Simulation summary

DFT (r2SCAN) run on tetragonal LaAuGa2Al4 [P4/mmm], Hg substituting for Au (Hg_Au), Hg doping level: 12.5% finished: lattice constant a = 4.405 Å, lattice constant c = 8.074 Å, mean distance from the doped site to its 8 nearest neighbours = 2.696 Å, change in volume per atom = 1.022 %
HISS run on monoclinic NiCu3 [C2/m], neutral Cu vacancy (V_Cu) (site 3 of 3), supercell of 32 atoms finished: density of states within about 0.4 eV of the Fermi level = 0.219 states/eV per atom
GAM run on rhombohedral MgSc2GeO6 [R3], Sb substituting for Ge (Sb_Ge), Sb doping level: 25% finished: net spin moment of the cell = 0.999 μB, largest spin moment on one atom = 0.252 μB
DFT (LDA) run on tetragonal Co2PtNi9 [P4/mmm], Cu substituting for Ni (Cu_Ni) (site 1 of 4), Cu doping level: 5.56% finished: density of states within about 0.4 eV of the Fermi level = 1.447 states/eV per atom, spin polarisation near the Fermi level = -55.81 %, net spin moment of the cell = 17.08 μB, largest spin moment on one atom = 1.696 μB